Formula & Space group & Case & Theory & Result \\
\hline
Bi$_{2}$La$_{3}$Te$_{3}$ & P4/nmm & spin-orbit: if heavy & the Boltzmann equation for a metal (on r²SCAN's electron-phonon coupling, with PBEsol's spin-orbit correction) & phonon-limited electrical resistivity at 300 K (r2SCAN, including any spin-orbit correction) 31.83 uOhm cm; electrical resistivity due to phonon scattering at 300 K in the direction of highest conductivity (r²SCAN plus any spin-orbit coupling correction) 21.23 uOhm cm; r2SCAN electrical resistivity anisotropy ratio (max/min, including any SOC correction) 774.54; conduction-electron mean free path at 300 K calculated with r2SCAN plus any correction for spin-orbit interaction 11.9 nm; Drude relaxation time at 300 K (r2SCAN, with any spin-orbit correction) 10.5 fs; r2SCAN resistivity of a square wire of width 8 nm at 300 K, including any spin-orbit correction 49.8 uOhm cm \\
Sc$_{3}$TlKTe$_{6}$ & C2 & spin-orbit: if heavy & the Boltzmann equation for a metal (on r²SCAN's electron-phonon coupling, with PBEsol's spin-orbit correction) & phonon-limited electrical resistivity at 300 K (r2SCAN, including any spin-orbit correction) 76.33 uOhm cm; electrical resistivity due to phonon scattering at 300 K in the direction of highest conductivity (r²SCAN plus any spin-orbit coupling correction) 51.37 uOhm cm; r2SCAN electrical resistivity anisotropy ratio (max/min, including any SOC correction) 32.55; conduction-electron mean free path at 300 K calculated with r2SCAN plus any correction for spin-orbit interaction 8.0 nm; Drude relaxation time at 300 K (r2SCAN, with any spin-orbit correction) 19.1 fs; r2SCAN resistivity of a square wire of width 8 nm at 300 K, including any spin-orbit correction 81.0 uOhm cm \\
ScGeTe & P4/nmm & spin-orbit: if heavy & the Boltzmann equation for a metal (on r²SCAN's electron-phonon coupling, with PBEsol's spin-orbit correction) & phonon-limited electrical resistivity at 300 K (r2SCAN, including any spin-orbit correction) 34.83 uOhm cm; electrical resistivity due to phonon scattering at 300 K in the direction of highest conductivity (r²SCAN plus any spin-orbit coupling correction) 27.21 uOhm cm; r2SCAN electrical resistivity anisotropy ratio (max/min, including any SOC correction) 2.91; conduction-electron mean free path at 300 K calculated with r2SCAN plus any correction for spin-orbit interaction 4.3 nm; Drude relaxation time at 300 K 5.3 fs; r2SCAN resistivity of a square wire of width 8 nm at 300 K, including any spin-orbit correction 42.6 uOhm cm \\
AlTi$_{3}$N & Cmcm & spin-orbit: if heavy & phonons alone in r²SCAN, at 300 K & phonon-limited electrical resistivity at 300 K (r2SCAN, including any spin-orbit correction) 30.16 uOhm cm; conduction-electron mean free path at 300 K calculated with r2SCAN plus any correction for spin-orbit interaction 5.0 nm \\